Calculated properties

r2SCAN hyperfine tensors predicts that NV⁻ in diamond with back Si at (+0.1, +0.1, 0)% strain, 0.65% ¹³C and 6% ²⁹Si has a nuclear-spin memory qubits per defect center of 0.308.